harmonic transition-state theory on RPBE//rev-vdW-DF2 run on reaction Ni(PF3)4* → Ni(PF3)3* + PF3* on Al/Ni-terminated NiAl(110) precovered with 4.9 Al(CH3) per nm², 1.64 nm² of surface per periodic cell (remark: any barrier to entering the layer is left out; only an estimate, as no saddle converged) finished: common logarithm of the reaction probability per surface collision from the gas phase at 300 °C, layer blocking not included = -25.6
DFT-r2SCAN run on the Σ21 (111) twist grain boundary in fcc Rh (remark: not checked against measurements) finished: W_sep = 3.87 J/m2
DFT-r2SCAN run on quartz (silicon dioxide) [P3221], complex formed by germanium substituting for silicon and an oxygen interstitial, charge state 0 finished: q_Bader(O) for one atom 3.0 Å from the defect center = -1.62 e, q_Bader(O) for one atom 3.2 Å from the defect center = -1.63 e, q_Bader(O) for one atom 3.4 Å from the defect center = -1.62 e, mean Bader charge on 3 O atoms at 3.5 Å from the defect centre = -1.63 e, mean Bader charge on 2 Si atoms at 3.6 Å from the defect centre = 3.25 e, q_Bader(Si) for one atom 3.8 Å from the defect center = 3.25 e
DFT-r2SCAN run on low-density non-crystalline InGaZnO4 (mass density 4.75 g/cm³), In atom (bonded to 4 O and 1 H; to 6 O without the defect; 2.17 Å from the defect) at an O vacancy holding two H (charge 0; as two H on metals; the missing O was bonded to 2 In and 1 Ga; nearest metals Ga at 1.9 Å, In at 2.3 Å, In at 2.3 Å, In at 3.5 Å and Zn at 4.0 Å) (remark: not checked against measurements; a learned potential made the glass; with the core hole its sign may differ) finished: initial-state In 1s core-level shift (CLS) from the mean In binding energy in the defect-free film = 0.43 eV, In 1s binding energy shift in the initial-state approximation, relative to the same atom without the defect = 0.55 eV
PBEsol at r²SCAN's lattice run on beta-trisilicon tetranitride, complex formed by hafnium substituting for silicon and magnesium substituting for silicon, charge -1, C1 but nearly Cs symmetry, local vibrational mode: the highest of 2, mostly of atoms other than the defect's Mg finished: harmonic vibrational frequency = 1195 cm-1
DFT-r2SCAN run on β-carborundum, cobalt substituting for carbon finished: Co–C nearest-neighbour bond length for charge +2 = 2.05 Å, off-centre displacement of the Co atom at charge +2 = 1.47 Å, Co–Si nearest-neighbour bond length for charge +1 = 2.08 Å, off-centre displacement of the Co atom at charge +1 = 1.37 Å
optB88-vdW//rev-vdW-DF2 run on elementary step cyclo[C(CH(CH2)2)CHCC(CH3)(O)CHCH]* + O* -> cyclo[C(CH(CH2)2)CCHC(CH3)(O)CCH]* + OH* on the Ru(10-15) surface (remark: not checked against measurements) finished: energy of reaction with all species adsorbed separately = 0.58 eV
DFT-r2SCAN run on interstitial H atom close to the interface between SiO2 and Si(001) (model no. 2), interface 2, 0.1 Å deep in Si, 2 bonded Si neighbours when charged +1, 1 when charged -1 (remark: one site in one model; the same calculation in HSE06 missed its lab check) finished: Hubbard U of the defect level, U_eff, with q = 0 as the middle charge state = 0.59 eV